Q: What does r2SCAN give for V_O defect in the interface region of SiO$_{2}$ on Si(110) (layer: amorphous SiO$_{2}$, distance from interface 1: 2.4 Å, bonded atoms: 2 Si) (remark: one site in one model; one charge is only metastable; the same calculation in HSE06 missed its lab check)?
A: The +1/0 CTL with respect to the VBM of Si is -2.54 eV.

Q: What does r2SCAN give for BN in the cubic F-43m structure with 3.12% of the B atoms replaced by Cd (2.7×10²¹ cm⁻³) (neutral dopants in a periodic supercell, undoped r2SCAN lattice parameters, without SOC) (remark: not checked against measurements; one dopant per cell can't show mixed charge states)?
A: The free carriers per dopant in the host bands is 0.00.

Task: estimate the r2SCAN result for an O atom (neighbours Ga at 1.84 Å (which has 4 O), Ga at 1.89 Å (4 O), In at 2.35 Å (6 O), In at 2.54 Å (3 O); 3.66 Å from the defect) at an O vacancy holding one H (charge -1; as H on metal; the missing O was bonded to 1 In and 3 Ga; nearest metals Ga at 1.7 Å, Ga at 1.9 Å, Ga at 2.2 Å, In at 2.5 Å and Ga at 3.4 Å) in amorphous In-Ga mixed oxide with a molar In-to-Ga ratio of 1:2 (remark: not checked against measurements; a learned potential made the glass; it may ionize in a larger cell; metals trap two of the electrons, and in HSE06 such forms are almost never as stable as charge +1; without the cell's charged background, about 0.2 eV higher per unit of positive charge; with the core hole its sign may differ).
Answer: initial-state O 1s core-level binding energy shift relative to the O average in the defect-free film 0.17 eV and defect-induced initial-state shift in the O 1s binding energy of the same atom -0.68 eV

Q: What does LAK on r2SCAN geometries give for MgZnO2 (Pmc21) with Ce on 12.5% of the Mg sites (2.6×10²¹ cm⁻³) (ordered alloy, periodic array of neutral dopants, at the undoped r2SCAN lattice, no spin-orbit coupling) (remark: not checked against measurements; one dopant per cell can't show mixed charge states)?
A: The ratio of free-electron concentration to dopant concentration is 1.

Task: estimate the CCSD(T) with measured sublimation enthalpies and rev-vdW-DF2's formation energy of the solid result for the reaction NiCp(NO)(g) + 1/3 Si3H8(g) → NiSi(s) + 2/3 CpH(g) + 1/6 CH2CHCCH(g) + CO(g) + NH3(g).
Answer: reaction enthalpy ΔH at T = 298 K -3.12 eV

Task: estimate the r2SCAN result for BeSe (F$\bar{4}$3m, #216) ((111)[$\bar{1}$$\bar{1}$2] shear loading, all other σ$_{ij}$ = 0).
Answer: interatomic distance of the most elongated Be-Se neighbor pair at 0% applied shear strain 2.238 Å, interatomic distance of the most elongated Be-Se neighbor pair at 1.4% applied shear strain 2.238 Å, interatomic distance of the most elongated Be-Se neighbor pair at 3.5% applied shear strain 2.239 Å, interatomic distance of the most elongated Be-Se neighbor pair at 7% applied shear strain 2.244 Å, interatomic distance of the most elongated Be-Se neighbor pair at 10.5% applied shear strain 2.253 Å and interatomic distance of the most elongated Be-Se neighbor pair at 14% applied shear strain 2.267 Å

Q: What does r2SCAN give for Li on Al's site next to Zn on Al's site in wurtzite AlN (P63mc) (in its lowest form at each charge) (remark: not checked against measurements)?
A: The lowest principal value of the elastic dipole tensor for q = -1, E$_{F}$ = E$_{VBM}$ (positive = expansive) is 1.1 eV, the intermediate principal double-force moment of the defect (elastic dipole, positive = expansive), charge -1, Fermi level at the top of the valence band is 13.0 eV and the P$_{max}$(q = -1, E$_{F}$ = E$_{VBM}$), largest eigenvalue of the elastic dipole tensor (positive = expansion) is 16.3 eV.

Task: estimate the rev-vdW-DF2 result for an ordered monolayer of the thiol C18H38S (R-SH → RS* + ½ H2, R = octadecyl) on uncovered β-Mo$_{2}$N (001) surface (3.69 molecules/nm², 2 per cell) (remark: not checked against measurements; r2SCAN+rVV10's magnetism here may be an artefact).
Answer: Φ$_{bare}$ 4.13 eV

Q: What does r2SCAN+rVV10//rev-vdW-DF2 give for Cp adsorbed on Mo/Si-terminated tetragonal MoSi2(110) (remark: the same calculation in rev-vdW-DF2 missed its lab check)?
A: The formation energy relative to CH$_{4}$(g) and H$_{2}$(g) is 5.55 eV.

Task: estimate the r2SCAN+rVV10//rev-vdW-DF2 result for CH$_{2}$C(C)CC(ads) → CHC(C)CC(ads) + H(ads) on RuAl(110) with mixed Al/Ru termination (remark: not checked against measurements; the slab's lower magnetic state isn't used).
Answer: Δ$_{r}$E for separately adsorbed species 0.56 eV

Task: estimate the ωB97M-V//r2SCAN+rVV10 result for the ligand transfer F* + AlCl2(CH3) → Cl* + AlFCl(CH3), which hands Cl to a top Si atom (originally bonded to 3 N and 1 F) on (0001) surface of β-Si$_{3}$N$_{4}$ covered with 6.0 F/nm² and 6.0 NH/nm² (surface area of 1.50 nm² per cell) (remark: not checked against measurements).
Answer: adsorption energy before reaction (negative if bound) -0.95 eV, E$_{rxn}$, isolated reactants to isolated products 0.37 eV, reaction energy to the adsorbed products, referenced to the separated reactants, excluding desorption -0.62 eV and E$_{des}$ of the gaseous product 0.98 eV

Task: estimate the ωB97X-D3(BJ) result for the product complex of the gas-phase ligand exchange TaH3I2 + SiH4 → TaH4I + SiH3I (singlet).
Answer: d(Si–I) for the bond formed by the reaction 2.49 Å and silicon-iodine bond order from Mayer analysis for the bond that the reaction forms 0.96

Q: What does HSE06 give for substitutional vanadium on the aluminum site in sapphire (Al$_{2}$O$_{3}$) (most stable configuration of each charge state) (remark: not checked against measurements)?
A: The relaxation volume for q = +1, E$_{F}$ at the VBM is 3.0 Å^3 and the relaxation volume for q = +1, E$_{F}$ at the CBM is 11.2 Å^3.

Q: What does PBEsol give for W at the Σ9 (221)[1$\bar{1}$0] symmetric tilt grain boundary in fcc Ir (segregant areal density 1.13 nm^-2) (remark: the same calculation in r2SCAN missed its lab check)?
A: The segregation energy at the most stable site, relative to the most stable site in bulk Ir (negative = bound) is -0.20 eV.

Task: estimate the RPBE on r2SCAN geometries result for boron in place of an copper atom in amorphous Cu$_{50}$Ta$_{50}$ (site-averaged) (remark: not checked against measurements; a learned potential made the glass; only 2 sites gave a value).
Answer: substitutional energy with respect to bulk boron and bulk copper 0.08 eV

Q: What does HISS give for a regular O atom (as a self-trapping site) near the interface of amorphous HfO2 on amorphous InGaZn4O7 (3.6 Å into the amorphous HfO2 from interface 2, at a site bonded to 3 Hf, Fermi level at the VBM of amorphous InGaZn4O7) (remark: one site in one model; not converged with the cell's size; not checked against measurements)?
A: The formation energy from the neutral site as built, charge +2 is -2.84 eV.

Q: What does transition-state theory with Eckart tunneling on PBE0-D3(BJ)//ωB97X-D3(BJ) give for the gas-phase proton-transfer reaction WCl$_{6}$ + HBr → WBrCl$_{5}$ + HCl (remark: the same calculation in ωB97M-V missed its lab check on rates)?
A: The log₁₀ of the second-order rate constant (cm³ molecule⁻¹ s⁻¹) in the infinite-pressure limit at 100 °C is -28.0, the log₁₀ of the second-order rate constant (cm³ molecule⁻¹ s⁻¹) in the infinite-pressure limit at 200 °C is -24.7, the log₁₀ of the second-order rate constant (cm³ molecule⁻¹ s⁻¹) in the infinite-pressure limit at 300 °C is -22.5 and the log₁₀ of the second-order rate constant (cm³ molecule⁻¹ s⁻¹) in the infinite-pressure limit at 400 °C is -20.9.

Task: estimate the PBE0-D3(BJ)//ωB97X-D3(BJ) result for the gas-phase dissociative electron attachment e⁻ + La(NEtMe)2(OH) → La(NEtMe)(OH) + NEtMe⁻ (remark: not checked against measurements).
Answer: thermochemical onset at 0 K 2.73 eV

Task: estimate the r2SCAN+rVV10 result for the ligand transfer F* + SiCl(CH3)3 → Cl* + SiF(CH3)3, which hands Cl to a top Hf atom (originally bonded to 5 F and 3 O) on fluorinated m-HfO$_{2}$($\bar{1}$11), F areal density 18.3 × 10¹⁴ cm⁻² (surface area of 1.31 nm² per cell) (remark: the starting site has a lower form; the surface is metastable, as it has a lower form).
Answer: ZPVE correction to the activation barrier from the adsorbed state 0.01 eV, ΔZPE of the transition state relative to the separated reactants 0.05 eV and zero-point energy contribution to the adsorption energy prior to reaction 0.04 eV

Task: estimate the DD-PBE0 on HSE06 geometries result for the (Si$_\text{C}$ + Va$_\text{C}$) complex in C (Fd$\bar{3}$m, #227) (charge +1, spin 1/2, about C2h symmetry, nucleus: Si with 6 C at 1.98 to 2.00 Å, part of the defect, 1.98 Å from the atom with the most spin).
Answer: spin density integrated over the atom's Voronoi cell 0.018 electrons

Q: What does r2SCAN give for a Ga atom (neighbours O at 1.82, 1.84, 1.85 and 1.91 Å; nearest metal Ga at 3.02 Å) in amorphous In-Ga-Zn oxide (In:Ga:Zn = 1:3:6) (defect-free, quenched sample 8) (remark: not checked against measurements; a learned potential made the glass)?
A: The initial-state Ga 1s core-level binding energy shift relative to the Ga average in the defect-free film is 0.01 eV.

Q: What does PBEsol give for rock salt AlN with Fe on 4.17% of the cation sites (stress-free, one quasi-random Al46Fe2N48 cell) (remark: the same calculation in r2SCAN+rVV10 missed its lab check; a structure wasn't relaxed in its final electronic state)?
A: The total energy relative to the wurtzite structure is 195.3 meV per formula unit.

Q: What does r2SCAN give for ZrN (Fm-3m) (in shear on (001) along [100], other stresses relaxed)?
A: The strain energy at 35% shear strain is 542.6 meV/atom.

Q: What does DD-PBE0 on HSE06 geometries give for the (Be$_\text{B}$ + Va$_\text{N}$) complex in hexagonal BN (at the measured lattice, charge +1, spin 1/2, about Cs symmetry, nucleus: B with 3 N at 1.43 to 1.48 Å, 2.39 Å from the atom with the most spin, mean of 2 alike) (remark: this charge is never the stable one)?
A: The isotropic ¹¹B hyperfine coupling constant is 11.5 MHz, the axial part b of the boron-11 hyperfine tensor (where A∥ = a + 2b) is 1.72 MHz, the e²qQ/h for ¹¹B is 3.60 MHz and the spin density integrated over the atom's Voronoi cell is 0.012 electrons.

Q: What does PW6B95-D3(BJ)//ωB97X-D3(BJ) give for the gas-phase protolysis TaH3Cp2 + PH3 → TaH2(PH2)Cp2 + H2 (remark: the same calculation in ωB97M-V missed its lab check on transition metals' reaction enthalpies)?
A: The enthalpy change of the reaction at 298 K is -24.7 kJ mol⁻¹.

Task: estimate the rev-vdW-DF2 result for (CH$_{3}$)$_{3}$CNH$_{2}$ adsorbed on Ru(0001) with an F precoverage of 11.8 nm⁻² (in-plane cell area 1.02 nm²) (remark: this method missed its lab check on clean surfaces).
Answer: binding energy to the surface (negative if bound) -1.91 eV and ΔE$_{ads}$ relative to the clean surface (positive = weaker adsorption) -0.47 eV

Q: What does RPBE//rev-vdW-DF2 give for the reaction Ti(CH3CH(CH2)CH3)CpCl2* → Ti(CH3C(CH2)CH3)CpCl2* + H* on Al-terminated γ-TiAl(110) (remark: may include the slab's own magnetism; the barrier may be far too high, as the path may not begin at the reactant's lowest pose; further bonds break past the saddle)?
A: The E$_{TS}$ − E$_{IS}$, with the adsorbed reactant as initial state is 0.68 eV.

Task: estimate the rev-vdW-DF2 result for the band of the Si-O stretch of OH bonded to Hf and Si (one mode per cell) at the reacting site before the step O-HfCl3* + O → O-HfOCl2* + Cl (earlier: HfCl4 binds at O-H and loses Cl as HCl) on hydroxylated α-cristobalite SiO$_{2}$(101) (single silanols, 4.9 OH/nm²) (in-plane cell area of 1.6 nm²).
Answer: average bond length for the stretching mode 1.688 Å

Task: estimate the r2SCAN result for VAl$_{3}$ (I4/mmm, #139) (D0₂₂, uniaxial tension along [001], other stresses relaxed) (remark: run without spin, though a magnetic state lies lower at the highest stress; past the first instability in r2SCAN).
Answer: frequency of the softest non-translational phonon mode in a small supercell under 17.5% tensile strain (negative values denote imaginary modes) 0.30 THz and frequency of the softest non-translational phonon mode in a small supercell under 20% tensile strain (negative values denote imaginary modes) -2.49 THz

Task: estimate the PBEsol on rescaled r2SCAN geometries result for Cl trapped at a vacancy of Ti in Ti2AlN (P63/mmc) (Cl next to 3 Ti, one Al atom moved from its own site to a site of Ti, including the vacancy's formation, Cl taken from Cl2 gas, removed Ti referred to the pure element) (remark: not checked against measurements).
Answer: solution energy without ZPE correction 2.77 eV and energy of dissolution (r2SCAN ZPVE included) 2.80 eV

Task: estimate the r2SCAN+rVV10 result for the reaction Ga(CH3)2* → GaCH3* + CH3* (decomposition of an adsorbed fragment; the group's CH3 moves to a surface In atom that is bonded to its site, and its Ga atom bonds to a surface P atom that is two bonds from its site) at two bonded surface atoms (In-CH3 and P-Ga(CH3)2) on otherwise uncovered (110) surface of InP (A = 1.47 nm² per surface cell).
Answer: d_C-In (new bond, final state) 2.17 Å and d_Ga-P (new bond, final state) 2.39 Å

Q: What does r2SCAN-D4//ωB97X-D3(BJ) give for the gas-phase insertion MoBr4 + SiF2 → Mo(SiBrF2)Br3 (remark: the same calculation in ωB97M-V missed its lab check on activation energies; a lower saddle may exist)?
A: The TS enthalpy at 298 K vs. separated reactants (triplet path, step 2 of 2) is -80.4 kJ mol⁻¹.